Simulation summary

[r2SCAN+rVV10] Fm-3m NaI(100) on Fm-3m PbSe(100): interface separation energy = 0.476 J m⁻², shortest interatomic distance across the interface = 3.06 Å, interface dipole = -0.0977 eV
[r2SCAN+rVV10] ZnSnAs2(100) covered by NaBr(100): interface separation energy = 0.348 J m⁻², shortest interatomic distance across the interface = 2.99 Å, interface dipole = -0.533 eV
[r2SCAN+rVV10] 2L-TiSe2 (remark: this method failed a lab check: work of separation): separation work = 0.332 J m⁻²
[r2SCAN+rVV10] Pm-3n Mo3Si(110) on F-43m ZnS(110) (remark: this method failed a lab check: work of separation): interface separation energy = 2.19 J m⁻²
[r2SCAN+rVV10] KInTe2(110) covered by InN(0001)A: interface separation energy = 0.929 J m⁻², shortest interatomic distance across the interface = 2.66 Å, interface dipole = 1.02 eV
[r²SCAN] TiNi6Si in Fm-3m: magnetic moment = 0.00 μB/atom
[r²SCAN] PbMg2O4 in P4122: magnetic moment = 0.00 μB/atom
[r2SCAN+rVV10 with HSE06 band edges] HoN(100) covered by BaTe(100) (remark: 4f levels left out): VBM of BaTe relative to HoN = -0.348 eV, CBM of BaTe relative to HoN = 0.866 eV